r²SCAN+rVV10 predicts that the Hf₃Ge₂(100) (P4/mbm)/Mg₂PN₃(100) (Cmc2₁) interface has a smallest cross-interface atomic separation of 2.04 Å and a dipole-induced potential shift at the interface of 1.25 eV.

r²SCAN+rVV10 predicts that the CuS₂(100) (Pa-3)/Sr₂Sn(001) (Pnma) interface has a smallest cross-interface atomic separation of 2.41 Å and a dipole-induced potential shift at the interface of 2.63 eV.

r²SCAN+rVV10 gives the Zr(0001) (P6₃/mmc)/NaBiO₃(0001) (R-3) interface a smallest cross-interface atomic separation of 2.21 Å and a dipole-induced potential shift at the interface of 0.95 eV.

r²SCAN+rVV10 predicts that the Cr₂AlC(0001) (P6₃/mmc)/ZnCO₃(10-14) (R-3c) interface has a smallest cross-interface atomic separation of 2.00 Å and a dipole-induced potential shift at the interface of -0.33 eV.

r²SCAN+rVV10 gives the AuSn(10-11) (P6₃/mmc)/Ba₂HfS₄(001) (I4/mmm) interface a smallest cross-interface atomic separation of 2.50 Å and a dipole-induced potential shift at the interface of 1.49 eV.

r²SCAN+rVV10 gives the LaZn(110) (Pm-3m)/CaGeN₂(110) (I-42d) interface a smallest cross-interface atomic separation of 2.01 Å and a dipole-induced potential shift at the interface of 0.13 eV.

r²SCAN+rVV10 predicts that the TiC(100) (Fm-3m)/Si₃Ge(112) (P-4m2) [diamond structure (110)] interface has a smallest cross-interface atomic separation of 1.87 Å and a dipole-induced potential shift at the interface of 0.15 eV.

r²SCAN+rVV10 predicts that the NaCl(100) (Fm-3m)/Cu₃TaS₄(100) (P-43m) interface has a smallest cross-interface atomic separation of 2.40 Å.

r²SCAN+rVV10 predicts that Fm-3m TiC(100) on Ibam SiSe2(010) has a smallest cross-interface atomic separation of 2.98 Å and a dipole-induced potential shift at the interface of 0.55 eV.

r²SCAN+rVV10 predicts that the YSi₂(001) (I4₁/amd)/MgAl₂O₄(100) (Fd-3m) interface has a smallest cross-interface atomic separation of 2.18 Å.

r²SCAN+rVV10 predicts that the Ti(10-10) (P6₃/mmc)/BiCuS₂(001) (Pnma) interface has a smallest cross-interface atomic separation of 2.30 Å and a dipole-induced potential shift at the interface of -1.13 eV.

r²SCAN+rVV10 gives the TmAu(100) (Pm-3m)/ZnGeP₂(100) (I-42d) interface a smallest cross-interface atomic separation of 2.56 Å and a dipole-induced potential shift at the interface of -0.66 eV.

r²SCAN+rVV10 gives the PdTe(0001) (P6₃/mmc)/B₆As(0001) (R-3m) interface a smallest cross-interface atomic separation of 2.07 Å and a dipole-induced potential shift at the interface of -0.44 eV.

r²SCAN+rVV10 gives C2/m NbTe2(10-1) on C2/c SrGeO3(11-1) a smallest cross-interface atomic separation of 2.06 Å and a dipole-induced potential shift at the interface of 0.97 eV.

r²SCAN+rVV10 gives the Ir(110) (Fm-3m)/YCuS₂(001) (Pnma) interface a smallest cross-interface atomic separation of 2.21 Å and a dipole-induced potential shift at the interface of 0.11 eV.

r²SCAN+rVV10 gives the Ta₂C(01-11) (P-3m1)/AlInAs₂(100) (P-4m2) [zincblende (110)] interface a smallest cross-interface atomic separation of 2.53 Å and a dipole-induced potential shift at the interface of 0.28 eV.